At the HSE06-D3(BJ)//r2SCAN+rVV10 level, the reaction Ru(chd)(CO)3 → Ru(chd)(CO)2* + CO (Ru(chd)(CO)3 = tricarbonyl(1,3-cyclohexadiene)ruthenium) on native oxide of molybdenum, modeled as amorphous MoO$_{3}$ with 4.1 OH per nm² (1.46 nm² cell) (remark: r2SCAN+rVV10 missed its lab check on barriers; from a constrained structure, not a true saddle; one patch of a glass that a learned potential made) shows a transition-state energy relative to the separated reactants of 0.21 eV.

According to r2SCAN+rVV10//rev-vdW-DF2, the ring-to-chain isomerization of adsorbed C6 on Rh(211) (chain-C6: a chain of bare carbon atoms, ring-C6: a ring of bare carbon atoms) (remark: the same calculation in rev-vdW-DF2 missed its lab check; the slab's lower magnetic state isn't used) has an E$_{a}$ from the adsorbed reactant of 0.68 eV.